{"formula": "a-HfO₂–crystalline Nb₃TiC₄ interface, with 4.5 O/nm² at the interface", "xc": "r2SCAN with HSE06 band edges", "remark": "a learned potential made the glass; doubtful", "p-type barrier height [eV]": 4.079}
{"formula": "2D heterostructure MoS₂/MgAl₂S₄", "xc": "r2SCAN+rVV10", "binding energy per unit area [meV Å⁻²]": 14.76, "interlayer distance [Å]": 3.454, "interface dipole barrier [eV]": 0.111}
{"formula": "film of CaF2-type NiSi₂(111) on orthorhombic ThS₂(001)", "xc": "r2SCAN+rVV10", "remark": "this method failed a lab check: work of separation", "work of interfacial separation [J/m2]": 1.00}
{"formula": "trigonal Se(101̄0)/hexagonal SrAgP(0001)", "xc": "r2SCAN+rVV10 with HSE06 band edges", "valence-band offset (Se minus SrAgP) [eV]": -0.38, "conduction-band offset (Se minus SrAgP) [eV]": 0.25}
{"formula": "6H-SiC(0001̄)–Sc₃RuC₄ interface", "xc": "DFT (r2SCAN)", "interface energy [J/m2]": 1.49}
{"formula": "film of H-phase Ti₂AlN(0001) on cubic CoAl₂O₄(111)", "xc": "r2SCAN+rVV10", "remark": "this method failed a lab check: work of separation", "work of interfacial separation [J/m2]": 3.04}
{"formula": "a-ZrO₂–AgTi interface", "xc": "DFT (r2SCAN)", "remark": "a learned potential made the glass; this method failed a lab check: effective work function on HfO₂", "effective work function [eV]": 3.826}
{"formula": "4H-SiC covered by a-La₀.₇Sc₀.₃O₁.₀₉N₀.₂₇", "xc": "r2SCAN with hybrid band edges", "remark": "a learned potential made the glass", "valence band discontinuity (barrier for holes from 4H-SiC into La₀.₇Sc₀.₃O₁.₀₉N₀.₂₇) [eV]": 0.561}